Calculated properties

formula; case; functional; remark; result
one N₂ molecule on pristine freestanding 1L InSe; transition-state structure for through-plane transport; r2SCAN+rVV10; bonds of the sheet break open; "vertical distance from the center of mass (COM) to the sheet's midplane 2.96 Å; molecular tilt angle relative to the sheet normal 19 degrees; Bader charge of the molecule -0.23 e; minimum distance between N of the molecule and In of the sheet 2.35 Å; N-N bond length in the molecule 1.116 Å; pore expansion (mean in-plane displacement of the nearest atoms away from the guest) 0.88 Å"
one O₂ molecule on free-standing graphene containing a divacancy with 4 O atoms substituted at its rim; chemisorbed; r2SCAN+rVV10; one such state, which may not be the lowest; "vertical distance from the center of mass (COM) to the sheet's midplane 1.64 Å; lateral offset d∥ of the centre of mass relative to the defect centre 2.18 Å; molecular tilt angle relative to the sheet normal 90 degrees; Bader charge of the molecule -1.03 e; minimum distance between O of the molecule and C of the sheet 1.46 Å; O-O bond length in the molecule 1.491 Å"